DFT results

HSEsol gives Au3Co2Ti3 [P-62m] a DOS near E_F (about ±0.2 eV) of 0.512 states/eV per atom. HSE predicts that the (100) facet of Zn5Cu4Ba2 [C2/m] (d_slab = 10.2 Å) has a DOS near E_F (about ±0.2 eV) of 0.381 states/eV per atom. LDA gives Zr4RhGa [I422] a DOS near E_F (about ±0.2 eV) of 0.917 states/eV per atom. r²SCAN predicts that the (10-10) facet of SnCo3Ta2 [P6_3/mmc] (d_slab = 4.3 Å) has a DOS near E_F (about ±0.2 eV) of 0.969 states/eV per atom.